Relaxed structures from a DFT study of Mn on Ga's site at the threading edge (a-type) dislocation in GaN (P63mc)

They can include metastable forms and reference structures, such as a clean host or a free molecule. Learned potentials proposed many of the starting structures, and made any amorphous part.

The defect in the dipole's cell (Ga339MnN340, net moment 4 μB), relaxed in r2SCAN:
680
Lattice="27.1075 0 -0.0001 1.6682 27.6389 -0.0003 0 0 10.3674" pbc="T T T"
Ga 19.459 0.175 0.001
Ga 22.818 0.196 0
Ga 16.086 0.301 0
Ga 26.238 0.374 0.003
Ga 12.687 0.507 0
Ga 2.54 0.554 0.002
Ga 5.935 0.701 0.001
Ga 9.296 0.685 0
Ga 7.623 3.466 0
Ga 1.497 17.189 0.001
Ga 4.542 17.35 0
Ga 23.876 19.651 0.046
Ga 26.952 19.882 0.013
Ga 15.428 19.963 -0.001
Ga 2.921 20.061 0
Ga 12.337 20.1 0
Ga 6.057 20.154 0
Ga 9.204 20.167 0
Ga 28.241 22.713 0.006
Ga 4.383 22.848 0
Ga 7.629 22.907 -0.001
Ga 22.794 25.058 0.015
Ga 19.364 25.155 0.003
Ga 26.298 25.281 0.019
Ga 15.95 25.378 0
Ga 2.595 25.46 0
Ga 5.953 25.593 0
Ga 9.272 25.629 0
Ga 12.59 25.552 -0.001
N 25.057 22.568 1.76
N 18.03 8.423 1.946
N 21.16 8.368 1.946
N 24.297 8.409 1.946
N 27.406 8.549 1.945
N 14.94 8.571 1.945
N 3.324 8.783 1.936
N 11.923 8.786 1.936
N 6.146 9.181 1.887
N 9.105 9.181 1.887
N 19.632 11.167 1.936
N 22.7 11.153 1.936
N 16.602 11.32 1.939
N 25.751 11.273 1.938
N 1.633 11.519 1.938
N 13.611 11.535 1.937
N 4.572 11.811 1.922
N 10.679 11.818 1.922
N 7.627 11.933 1.917
N 21.165 13.897 1.922
N 24.201 13.976 1.927
N 18.166 14.058 1.93
N 15.191 14.294 1.937
N 27.159 14.269 1.939
N 3.036 14.501 1.934
N 12.216 14.521 1.934
N 6.084 14.643 1.932
N 9.17 14.65 1.932
N 22.672 16.594 1.89
N 19.708 16.76 1.913
N 25.574 17.025 1.941
N 16.766 17.05 1.935
N 1.481 17.217 1.941
N 13.771 17.253 1.939
N 4.533 17.363 1.94
N 7.628 17.42 1.94
N 10.721 17.383 1.939
N 21.251 19.412 1.872
N 18.42 19.79 1.93
N 26.941 19.915 1.946
N 15.411 19.978 1.94
N 2.919 20.066 1.945
N 12.33 20.107 1.944
N 6.054 20.155 1.946
N 9.201 20.169 1.946
N 19.467 0.14 1.971
N 22.816 0.166 1.969
N 16.091 0.269 1.967
N 26.239 0.343 1.966
N 2.539 0.522 1.965
N 12.69 0.477 1.966
N 5.935 0.68 1.97
N 9.297 0.665 1.97
N 17.833 2.907 1.963
N 21.142 2.868 1.962
N 24.468 2.923 1.963
N 14.483 3.045 1.963
N 0.745 3.077 1.963
N 4.162 3.271 1.968
N 11.08 3.254 1.968
N 7.623 3.456 1.982
N 19.524 5.614 1.956
N 22.779 5.613 1.956
N 16.263 5.696 1.958
N 26.058 5.695 1.958
N 2.282 5.864 1.962
N 12.958 5.86 1.962
N 5.698 6.141 1.973
N 9.55 6.136 1.973
N 23.867 19.772 1.959
N 20.797 22.314 1.967
N 17.408 22.589 1.955
N 28.249 22.704 1.956
N 4.384 22.835 1.954
N 14.121 22.769 1.954
N 7.628 22.897 1.955
N 10.87 22.875 1.955
N 22.81 25.002 1.986
N 19.369 25.121 1.973
N 26.311 25.263 1.976
N 2.6 25.433 1.96
N 15.95 25.351 1.963
N 12.59 25.532 1.962
N 5.953 25.571 1.962
N 9.271 25.61 1.963
Ga 22.681 18.352 2.547
Ga 26.636 21.744 2.521
Ga 24.632 24.267 2.538
Ga 19.481 1.997 2.592
Ga 22.81 2.02 2.591
Ga 16.131 2.116 2.592
Ga 26.193 2.176 2.593
Ga 12.741 2.319 2.594
Ga 2.492 2.358 2.596
Ga 5.92 2.537 2.598
Ga 9.321 2.524 2.598
Ga 21.15 4.713 2.591
Ga 17.875 4.752 2.59
Ga 24.435 4.766 2.591
Ga 0.655 4.91 2.592
Ga 14.572 4.885 2.59
Ga 4.05 5.106 2.596
Ga 11.194 5.093 2.596
Ga 7.626 5.32 2.634
Ga 16.435 7.535 2.592
Ga 19.578 7.454 2.591
Ga 22.741 7.453 2.591
Ga 25.898 7.533 2.592
Ga 1.906 7.685 2.593
Ga 13.339 7.686 2.592
Ga 4.92 7.902 2.593
Ga 10.33 7.899 2.592
Ga 21.163 10.201 2.59
Ga 24.259 10.244 2.591
Ga 18.075 10.258 2.59
Ga 15.037 10.413 2.59
Ga 27.32 10.387 2.591
Ga 3.205 10.623 2.587
Ga 12.045 10.628 2.587
Ga 6.126 10.97 2.586
Ga 9.128 10.971 2.586
Ga 19.627 12.989 2.586
Ga 22.702 12.975 2.586
Ga 25.756 13.102 2.589
Ga 16.612 13.157 2.587
Ga 1.617 13.364 2.587
Ga 13.632 13.38 2.586
Ga 4.595 13.621 2.589
Ga 10.661 13.63 2.588
Ga 7.629 13.731 2.588
Ga 21.151 15.697 2.578
Ga 24.232 15.785 2.583
Ga 18.159 15.883 2.582
Ga 15.205 16.138 2.586
Ga 27.147 16.118 2.586
Ga 3.045 16.325 2.591
Ga 12.211 16.348 2.589
Ga 6.094 16.46 2.59
Ga 9.166 16.467 2.59
Ga 19.741 18.568 2.568
Ga 16.851 18.893 2.587
Ga 25.462 18.896 2.593
Ga 1.416 19.047 2.593
Ga 13.833 19.087 2.589
Ga 4.508 19.19 2.589
Ga 7.63 19.247 2.59
Ga 10.75 19.211 2.589
Ga 22.139 20.976 2.596
Ga 18.966 21.564 2.58
Ga 15.702 21.795 2.582
Ga 2.793 21.893 2.585
Ga 12.464 21.935 2.586
Ga 6.02 21.986 2.588
Ga 9.241 22 2.588
Ga 21.045 24.161 2.594
Ga 17.593 24.414 2.588
Ga 28.058 24.524 2.583
Ga 14.225 24.602 2.588
Ga 4.308 24.667 2.588
Ga 7.619 24.733 2.59
Ga 10.912 24.711 2.589
Ga 22.812 26.886 2.594
Ga 19.42 26.978 2.591
Ga 26.236 27.085 2.59
Ga 16.013 27.189 2.591
Ga 2.542 27.263 2.592
Ga 5.934 27.413 2.592
Ga 12.625 27.376 2.592
Ga 9.28 27.457 2.593
Ga 7.625 8.452 2.716
N 21.151 4.726 4.549
N 17.878 4.765 4.549
N 24.434 4.784 4.549
N 0.65 4.932 4.55
N 16.442 7.529 4.537
N 19.58 7.454 4.538
N 22.739 7.455 4.538
N 25.891 7.532 4.537
N 1.888 7.675 4.531
N 13.359 7.673 4.532
N 4.885 7.876 4.521
N 10.365 7.871 4.522
N 7.626 8.157 4.509
N 18.069 10.245 4.531
N 21.162 10.192 4.531
N 24.264 10.233 4.532
N 15.03 10.393 4.531
N 27.33 10.369 4.531
N 3.215 10.604 4.527
N 12.037 10.607 4.527
N 6.142 10.928 4.504
N 9.113 10.928 4.504
N 19.617 12.972 4.522
N 22.708 12.961 4.523
N 16.598 13.136 4.527
N 25.776 13.079 4.525
N 1.636 13.341 4.53
N 13.616 13.356 4.529
N 4.611 13.598 4.521
N 10.646 13.606 4.521
N 7.63 13.71 4.517
N 21.147 15.675 4.502
N 24.252 15.757 4.511
N 18.15 15.864 4.517
N 15.194 16.115 4.529
N 27.162 16.093 4.531
N 3.056 16.31 4.531
N 12.201 16.329 4.53
N 6.099 16.447 4.528
N 9.162 16.453 4.528
N 22.692 18.322 4.463
N 19.744 18.549 4.489
N 16.859 18.871 4.529
N 25.482 18.855 4.536
N 1.414 19.039 4.539
N 13.835 19.073 4.535
N 4.509 19.184 4.537
N 7.63 19.242 4.537
N 10.749 19.202 4.537
N 22.21 21.053 4.539
N 26.63 21.738 4.509
N 15.712 21.798 4.548
N 2.783 21.898 4.545
N 12.468 21.939 4.546
N 6.016 21.992 4.546
N 9.242 22.005 4.546
N 24.611 24.294 4.526
N 19.482 2.017 4.557
N 22.814 2.043 4.556
N 16.129 2.142 4.556
N 26.192 2.207 4.554
N 12.739 2.348 4.559
N 2.491 2.391 4.558
N 9.319 2.546 4.568
N 5.921 2.56 4.568
N 14.577 4.902 4.55
N 4.045 5.132 4.559
N 11.199 5.117 4.559
N 7.625 5.33 4.593
N 18.995 21.572 4.553
N 21.047 24.188 4.572
N 17.597 24.438 4.557
N 28.054 24.549 4.554
N 14.227 24.621 4.553
N 4.306 24.687 4.552
N 7.619 24.749 4.552
N 10.912 24.727 4.552
N 22.817 26.904 4.568
N 19.418 27.006 4.561
N 26.232 27.118 4.557
N 16.011 27.219 4.557
N 2.543 27.296 4.556
N 5.935 27.439 4.558
N 12.623 27.401 4.558
N 9.28 27.478 4.559
Ga 21.286 19.399 5.149
Ga 19.466 0.164 5.184
Ga 22.818 0.198 5.189
Ga 16.088 0.3 5.184
Ga 26.242 0.378 5.189
Ga 12.687 0.507 5.184
Ga 2.541 0.555 5.186
Ga 5.936 0.701 5.185
Ga 9.297 0.685 5.184
Ga 17.832 2.927 5.181
Ga 21.144 2.888 5.182
Ga 24.47 2.95 5.182
Ga 0.744 3.108 5.183
Ga 14.483 3.071 5.181
Ga 4.163 3.305 5.182
Ga 11.079 3.285 5.181
Ga 7.623 3.466 5.184
Ga 19.526 5.623 5.179
Ga 22.779 5.624 5.18
Ga 16.268 5.704 5.177
Ga 26.055 5.709 5.178
Ga 2.276 5.877 5.173
Ga 12.965 5.87 5.173
Ga 5.7 6.168 5.17
Ga 9.547 6.163 5.169
Ga 18.03 8.415 5.181
Ga 21.16 8.364 5.181
Ga 24.297 8.405 5.181
Ga 27.403 8.537 5.181
Ga 14.944 8.555 5.181
Ga 3.317 8.762 5.18
Ga 11.932 8.764 5.179
Ga 6.177 9.125 5.159
Ga 9.075 9.124 5.159
Ga 22.703 11.142 5.181
Ga 19.627 11.155 5.18
Ga 16.593 11.302 5.18
Ga 25.762 11.257 5.182
Ga 1.644 11.496 5.178
Ga 13.602 11.512 5.178
Ga 4.592 11.784 5.175
Ga 10.661 11.79 5.174
Ga 7.627 11.909 5.173
Ga 21.162 13.882 5.177
Ga 18.154 14.041 5.177
Ga 24.215 13.956 5.18
Ga 27.176 14.243 5.178
Ga 15.177 14.27 5.177
Ga 3.053 14.48 5.181
Ga 12.2 14.498 5.179
Ga 6.092 14.628 5.18
Ga 9.164 14.634 5.179
Ga 22.676 16.584 5.163
Ga 19.709 16.745 5.171
Ga 16.76 17.026 5.177
Ga 25.585 16.984 5.181
Ga 1.488 17.2 5.184
Ga 13.764 17.233 5.182
Ga 4.54 17.352 5.184
Ga 7.629 17.411 5.182
Ga 10.716 17.37 5.182
Ga 23.856 19.636 5.224
Ga 18.448 19.764 5.18
Ga 26.926 19.912 5.187
Ga 15.426 19.963 5.183
Ga 2.916 20.061 5.188
Ga 12.335 20.1 5.183
Ga 6.054 20.154 5.184
Ga 9.202 20.167 5.183
Ga 20.824 22.319 5.182
Ga 17.423 22.598 5.178
Ga 28.238 22.719 5.181
Ga 4.379 22.848 5.184
Ga 14.128 22.779 5.181
Ga 7.627 22.907 5.183
Ga 10.872 22.884 5.182
Ga 22.807 25.028 5.187
Ga 19.366 25.152 5.187
Ga 26.32 25.302 5.19
Ga 15.951 25.378 5.184
Ga 2.601 25.463 5.188
Ga 5.954 25.593 5.184
Ga 9.271 25.628 5.184
Ga 12.59 25.552 5.183
Ga 25.152 22.655 5.339
N 26.238 0.342 7.149
N 2.539 0.521 7.149
N 12.69 0.476 7.149
N 17.833 2.907 7.146
N 21.142 2.868 7.146
N 24.468 2.924 7.147
N 14.483 3.045 7.147
N 0.745 3.076 7.146
N 19.524 5.614 7.14
N 22.779 5.613 7.14
N 16.263 5.696 7.141
N 26.058 5.695 7.141
N 2.282 5.864 7.145
N 12.958 5.86 7.146
N 18.03 8.423 7.129
N 21.16 8.368 7.129
N 24.297 8.409 7.13
N 27.406 8.549 7.128
N 14.94 8.571 7.129
N 3.324 8.783 7.12
N 11.923 8.786 7.12
N 6.146 9.181 7.071
N 9.105 9.181 7.071
N 19.632 11.167 7.12
N 22.7 11.153 7.12
N 16.602 11.32 7.122
N 25.751 11.273 7.121
N 1.633 11.519 7.122
N 13.611 11.535 7.121
N 4.572 11.811 7.105
N 10.679 11.818 7.106
N 7.627 11.933 7.101
N 21.165 13.896 7.106
N 24.201 13.975 7.11
N 18.166 14.058 7.114
N 15.191 14.295 7.12
N 27.159 14.268 7.122
N 3.036 14.501 7.117
N 12.216 14.521 7.117
N 6.084 14.643 7.115
N 9.17 14.65 7.115
N 22.671 16.593 7.075
N 19.709 16.761 7.097
N 25.575 17.024 7.124
N 16.766 17.051 7.119
N 1.481 17.216 7.122
N 13.771 17.253 7.122
N 4.533 17.364 7.124
N 7.628 17.42 7.123
N 10.721 17.383 7.123
N 21.253 19.416 7.061
N 18.42 19.79 7.113
N 23.866 19.759 7.133
N 26.938 19.92 7.121
N 15.412 19.978 7.124
N 2.918 20.067 7.13
N 12.33 20.107 7.128
N 6.053 20.155 7.13
N 9.201 20.169 7.13
N 17.41 22.588 7.139
N 28.236 22.697 7.133
N 4.382 22.835 7.137
N 14.122 22.769 7.138
N 7.627 22.897 7.138
N 10.869 22.874 7.138
N 2.596 25.43 7.146
N 15.95 25.351 7.147
N 12.59 25.532 7.146
N 5.952 25.571 7.145
N 9.271 25.61 7.146
N 19.466 0.141 7.152
N 22.816 0.167 7.155
N 16.091 0.269 7.15
N 5.935 0.679 7.154
N 9.297 0.665 7.154
N 4.162 3.27 7.151
N 11.08 3.254 7.152
N 7.623 3.456 7.165
N 5.698 6.14 7.157
N 9.55 6.136 7.157
N 20.803 22.313 7.152
N 25.01 22.535 7.173
N 22.814 25.002 7.162
N 19.369 25.121 7.157
N 26.3 25.26 7.151
Ga 22.68 18.351 7.734
Ga 19.48 1.998 7.775
Ga 22.81 2.021 7.777
Ga 16.13 2.117 7.776
Ga 26.193 2.176 7.778
Ga 12.74 2.319 7.778
Ga 2.491 2.357 7.779
Ga 5.92 2.537 7.782
Ga 9.321 2.524 7.782
Ga 21.15 4.713 7.775
Ga 17.875 4.752 7.774
Ga 24.435 4.766 7.775
Ga 0.655 4.909 7.776
Ga 14.572 4.885 7.774
Ga 4.049 5.105 7.78
Ga 11.194 5.093 7.779
Ga 7.626 5.32 7.818
Ga 16.435 7.535 7.775
Ga 19.578 7.454 7.775
Ga 22.741 7.453 7.775
Ga 25.898 7.533 7.776
Ga 1.906 7.685 7.777
Ga 13.339 7.686 7.776
Ga 4.92 7.901 7.776
Ga 10.33 7.899 7.776
Ga 21.163 10.201 7.773
Ga 24.259 10.244 7.774
Ga 18.074 10.258 7.774
Ga 15.037 10.414 7.774
Ga 27.32 10.387 7.775
Ga 3.205 10.623 7.771
Ga 12.045 10.628 7.77
Ga 6.126 10.97 7.77
Ga 9.127 10.971 7.77
Ga 19.626 12.988 7.77
Ga 22.702 12.975 7.769
Ga 25.756 13.101 7.772
Ga 16.612 13.157 7.77
Ga 1.618 13.364 7.77
Ga 13.632 13.38 7.77
Ga 4.595 13.62 7.773
Ga 10.661 13.63 7.772
Ga 7.629 13.731 7.772
Ga 21.15 15.696 7.762
Ga 24.232 15.785 7.767
Ga 18.16 15.884 7.765
Ga 15.205 16.139 7.769
Ga 27.147 16.117 7.77
Ga 3.045 16.325 7.774
Ga 12.211 16.348 7.773
Ga 6.094 16.46 7.774
Ga 9.166 16.467 7.774
Ga 19.742 18.569 7.753
Ga 16.852 18.894 7.771
Ga 25.462 18.895 7.774
Ga 1.414 19.045 7.774
Ga 13.833 19.087 7.772
Ga 4.508 19.19 7.774
Ga 7.63 19.247 7.773
Ga 10.75 19.211 7.773
Ga 22.165 20.982 7.774
Ga 18.972 21.563 7.764
Ga 26.649 21.724 7.777
Ga 15.703 21.795 7.766
Ga 2.79 21.894 7.77
Ga 12.464 21.935 7.77
Ga 6.019 21.986 7.772
Ga 9.241 22 7.772
Ga 21.046 24.161 7.777
Ga 24.613 24.291 7.791
Ga 17.593 24.413 7.772
Ga 28.05 24.519 7.77
Ga 14.225 24.601 7.772
Ga 4.307 24.666 7.774
Ga 7.619 24.733 7.774
Ga 10.912 24.711 7.773
Ga 22.809 26.89 7.777
Ga 19.419 26.978 7.775
Ga 26.236 27.083 7.78
Ga 16.013 27.189 7.775
Ga 2.541 27.261 7.777
Ga 5.934 27.412 7.776
Ga 12.625 27.376 7.775
Ga 9.28 27.457 7.776
Ga 7.625 8.452 7.9
N 19.477 2.025 9.74
N 22.814 2.045 9.741
N 16.128 2.144 9.739
N 26.193 2.206 9.738
N 12.738 2.348 9.742
N 2.491 2.39 9.742
N 21.151 4.727 9.733
N 17.877 4.768 9.733
N 24.434 4.785 9.733
N 0.65 4.932 9.734
N 14.577 4.903 9.734
N 4.045 5.131 9.743
N 11.198 5.117 9.743
N 16.442 7.531 9.72
N 19.58 7.454 9.722
N 22.739 7.455 9.722
N 25.891 7.532 9.72
N 1.888 7.675 9.715
N 13.359 7.673 9.716
N 4.885 7.875 9.705
N 10.366 7.871 9.705
N 7.626 8.156 9.692
N 18.069 10.245 9.715
N 21.162 10.193 9.715
N 24.264 10.233 9.715
N 15.031 10.394 9.715
N 27.33 10.368 9.714
N 3.216 10.603 9.711
N 12.037 10.607 9.711
N 6.143 10.926 9.687
N 9.114 10.927 9.688
N 19.618 12.973 9.706
N 22.708 12.961 9.706
N 16.599 13.136 9.71
N 25.776 13.079 9.709
N 1.637 13.339 9.713
N 13.617 13.356 9.713
N 4.614 13.595 9.705
N 10.647 13.606 9.705
N 7.631 13.709 9.701
N 21.15 15.678 9.686
N 24.253 15.756 9.694
N 18.152 15.866 9.701
N 15.195 16.115 9.713
N 27.165 16.088 9.715
N 3.063 16.302 9.714
N 12.201 16.329 9.713
N 6.101 16.446 9.712
N 9.163 16.453 9.712
N 22.707 18.332 9.651
N 19.751 18.552 9.674
N 25.493 18.848 9.718
N 16.862 18.871 9.713
N 1.434 19.017 9.718
N 13.837 19.073 9.719
N 4.515 19.182 9.721
N 7.633 19.241 9.72
N 10.751 19.202 9.72
N 22.221 21.067 9.72
N 18.997 21.574 9.737
N 26.704 21.686 9.745
N 15.713 21.798 9.732
N 2.796 21.898 9.729
N 12.469 21.939 9.73
N 6.021 21.992 9.729
N 9.243 22.005 9.729
N 17.596 24.439 9.74
N 28.046 24.543 9.737
N 14.227 24.621 9.737
N 4.306 24.688 9.737
N 7.62 24.75 9.736
N 10.912 24.727 9.736
N 22.8 26.929 9.749
N 19.415 27.01 9.745
N 26.236 27.113 9.744
N 16.01 27.22 9.74
N 2.542 27.295 9.74
N 5.935 27.439 9.742
N 12.623 27.401 9.742
N 9.28 27.478 9.742
N 9.318 2.546 9.752
N 5.921 2.56 9.752
N 7.625 5.33 9.777
N 21.043 24.197 9.755
N 24.578 24.38 9.771
Ga 6.178 9.124 10.342
Ga 9.075 9.124 10.342
Ga 22.68 16.59 10.346
Ga 21.296 19.407 10.327
Mn 25.033 22.554 10.306
Ga 17.83 2.931 10.365
Ga 21.143 2.889 10.366
Ga 24.471 2.95 10.366
Ga 0.744 3.107 10.366
Ga 14.482 3.072 10.365
Ga 4.162 3.304 10.366
Ga 11.079 3.286 10.365
Ga 19.526 5.623 10.363
Ga 22.779 5.625 10.363
Ga 16.267 5.706 10.361
Ga 26.055 5.709 10.361
Ga 2.275 5.877 10.357
Ga 12.964 5.87 10.356
Ga 5.7 6.168 10.354
Ga 9.547 6.163 10.353
Ga 18.03 8.416 10.364
Ga 21.16 8.365 10.364
Ga 24.297 8.405 10.365
Ga 27.404 8.537 10.365
Ga 14.944 8.556 10.364
Ga 3.317 8.762 10.363
Ga 11.932 8.764 10.363
Ga 22.703 11.143 10.364
Ga 19.627 11.156 10.364
Ga 16.593 11.303 10.363
Ga 25.762 11.256 10.365
Ga 1.645 11.495 10.362
Ga 13.602 11.512 10.362
Ga 4.593 11.782 10.359
Ga 10.661 11.79 10.358
Ga 7.628 11.909 10.357
Ga 21.163 13.884 10.361
Ga 18.155 14.042 10.36
Ga 24.215 13.956 10.364
Ga 27.177 14.241 10.362
Ga 15.178 14.27 10.361
Ga 3.056 14.476 10.365
Ga 12.2 14.498 10.363
Ga 6.093 14.627 10.363
Ga 9.165 14.634 10.363
Ga 19.712 16.748 10.355
Ga 16.761 17.026 10.361
Ga 25.587 16.981 10.364
Ga 13.765 17.233 10.365
Ga 7.63 17.411 10.366
Ga 10.717 17.37 10.366
Ga 18.452 19.765 10.363
Ga 20.827 22.325 10.363
Ga 17.424 22.598 10.361
Ga 14.129 22.779 10.364
Ga 10.873 22.884 10.366
